Al2NP [R3m] by PBE+D3(BJ) => second-order elastic constant C33 284.5 GPa, second-order elastic constant C44 51.47 GPa, Poisson's ratio from the Hill-averaged bulk and shear moduli 0.311, estimated Vickers hardness (empirical correlation) 7.582 GPa
GaAl4N5 [C2/m] by DFT-PBE => V/N 9 Å³ per atom
Zn5S3Se2 [Cm], neutral antisite S on the Se sublattice (site 1 of 2), 30-atom cell by DFT-PBE => computed largest spacing between adjacent energy levels near the Fermi level 1.380 eV, computed HOMO-LUMO gap 1.380 eV
In2GaAl3N6 [P3m1], Si-on-N substitution (site 6 of 6), 1 in 18 by DFT-r2SCAN => substitutional energy 5.4 eV